* SiGe (I-4m2), +1% uniaxial strain along [110]: PBEsol ΔE vs. the undeformed cell 0.634 meV/atom, stress along the uniaxial loading direction (positive for tension) 1.048 GPa
* SrH4O3 (Pmc21), -0.8% biaxial strain in the (100) plane: PBE+D3(BJ) longest H–neighbour distance in the first coordination sphere 1.017 Å, relative change in the (100) interplanar spacing 0.484 %
* ordered WS0.5Se1.5 (P-6m2), P-6m2 ordering, 20% unlike pairs: PBE+D3(BJ) volume per atom 19.2 Å³ per atom
* CSi5N8 (I-4), -1.5% [001] uniaxial strain: GFN1-xTB (tight binding) harmonic mean of the directional hole effective masses 2.377 m_0, ΔE vs. the undeformed cell 1.571 meV/atom, stress along the uniaxial loading direction (positive for tension) -3.579 GPa
* TaSbO5 (Cmcm): PET-MAD-S 1.6 (machine-learned potential) (remark: without LO-TO splitting) highest phonon wavenumber at q = 0 (without LO–TO splitting) 1036 cm-1
* MnHg2S3 (I-4m2), ε_biax = +0.5% in the (100) plane: PBEsol net magnetic moment μ 0.00 Bohr magnetons per atom
* ThSn (Pm-3m): r2SCAN+D3(BJ)-ATM volume per atom 28.8 Å³ per atom
* TiWN2 (R-3m), at 1.5 GPa: PBEsol volume per atom 9.7 Å³ per atom
* CaCuNiP2 (I-4m2): PBEsol volume per atom 14.3 Å³ per atom
* LuScTaNbO8 (P2), +4.5% biaxial strain parallel to (010), zero out-of-plane strain: PBEsol harmonic mean of the directional hole effective masses 1.931 m_0, ΔE vs. the undeformed cell 57.19 meV/atom, average in-plane stress (σxx + σyy)/2 (tensile > 0) 16.04 GPa
* RbLuTi2O6 (Amm2), constrained to the KLuTi2O6 lattice: PBEsol+U computed band gap Eg 2.53 eV
* HfPtSe4 (P2/m): PBE+D3(BJ) calculated density 8.521 g/cm3, ⟨dNN⟩ 2.574 Å, lattice parameter along the a axis 5.894 Å, b lattice parameter 3.739 Å, c-axis length 6.101 Å, lattice parameter β (conventional cell) 92.21 °